Simulation summary

When Sc₃TiO₆ (P6̄2m) (in the unit cell of Y₃TiO₆) is calculated with HSEsol, the largest spin moment on one atom is 0.506 μB.